{"compound": "LiCaAs(101̄0) surface", "space_group": "P6̄2m", "system": "t_film = 6.2 Å", "method": "HSE06@PBE", "calculated bandgap [eV]": 1.06}
{"compound": "V₃C₂F", "space_group": "P4̄m2", "method": "SCAN", "near-Fermi-level density of states (DOS, window half-width ≈ 0.4 eV) [states/eV per atom]": 0.557, "spin polarization near E_F [%]": 13.16, "maximum local spin moment [Bohr magnetons]": 1.227}
{"compound": "Pd5PtGe3", "space_group": "Amm2", "system": "(010) surface, 11.5 Å film", "method": "MACE-MPA-0 (machine-learned potential)", "surface energy per unit area [J/m2]": 1.25}
{"compound": "L21 FeRu₂Si(110) surface", "system": "t_film = 6.3 Å", "method": "PBE", "average distance from each atom to its closest neighbor [angstrom]": 2.509, "extent of the slab's atomic coordinates along the surface normal [angstrom]": 4.344, "shortest interatomic distance [angstrom]": 2.466}
{"compound": "bulk Janus 3R-MoSeS", "method": "PET-MAD-S 1.6+D3(BJ) (machine-learned potential)", "volume [Å³ per atom]": 19.2}
{"compound": "ordered AgSbTe₀.₅Se₁.₅", "space_group": "I4/mmm", "method": "PBEsol", "near-Fermi-level density of states (DOS, window half-width ≈ 0.4 eV) [states/eV per atom]": 0.386}
{"compound": "C40 TaSi2", "space_group": "P6422", "system": "(0001) surface, 10.9 Å film", "method": "PET-OMAD-S (machine-learned potential)", "surface energy per unit area [J/m2]": 2.26}
{"compound": "WSi2", "system": "(001) film, about 12 Å thick", "method": "PBEsol", "near-Fermi-level density of states (DOS, window half-width ≈ 0.2 eV) [states/eV per atom]": 0.523}
{"compound": "Al₃NiPtTi(010) surface", "space_group": "Amm2", "system": "t_film = 7.8 Å", "method": "PBEsol", "near-Fermi-level density of states (DOS, window half-width ≈ 0.2 eV) [states/eV per atom]": 0.616}
{"compound": "corundum-type In2O3", "space_group": "R-3c", "system": "N substituting for O, 16.7% N", "method": "HSE06@PBE", "calculated width of the largest electronic gap close to E_F [eV]": 1.591, "calculated HOMO-LUMO energy gap ΔE_HL [eV]": 1.591, "total spin magnetic moment of the cell [Bohr magnetons]": 1, "maximum local spin moment [Bohr magnetons]": 0.278, "measured": "undoped In2O3 (corundum (α), R-3c): optical gap 3.7 eV"}
{"compound": "Ni2GeSi", "space_group": "P21/m", "system": "(010) surface, 6.8 Å film", "method": "WC", "remark": "doubtful: it includes the strain energy of another functional's geometry", "surface energy per unit area [J/m2]": 1.95}
{"compound": "Mo₂C(010) surface", "space_group": "Pbcn", "system": "t_film = 9.1 Å", "method": "PBEsol", "electron work function [eV]": 3.89, "measured": "Mo2C (phase not stated): work function 4.74 eV"}
{"compound": "NiFe₂(100) surface", "space_group": "C2/m", "system": "t_film = 6.1 Å", "method": "PBEsol", "near-Fermi-level density of states (DOS, window half-width ≈ 0.2 eV) [states/eV per atom]": 0.906, "spin polarization near E_F [%]": -50.41, "maximum local spin moment [Bohr magnetons]": 2.756}
{"compound": "ordered GaAs₀.₇₅P₀.₂₅", "space_group": "P4̄3m", "method": "GFN1-xTB (tight binding)", "volume [Å³ per atom]": 23.6}
{"compound": "ordered Cd₀.₅Zn₀.₅Se₀.₅Te₀.₅(112̄0) surface", "space_group": "P3m1", "system": "t_film = 4.4 Å", "method": "PBE", "average distance from each atom to its closest neighbor [angstrom]": 2.509, "extent of the slab's atomic coordinates along the surface normal [angstrom]": 2.633, "shortest interatomic distance [angstrom]": 2.417}
{"compound": "ordered Ga₀.₅Al₀.₅P₀.₇₅As₀.₂₅", "space_group": "Pm", "method": "PBEsol", "mean interatomic distance between gallium and its 4 nearest neighbouring atoms [angstrom]": 2.383}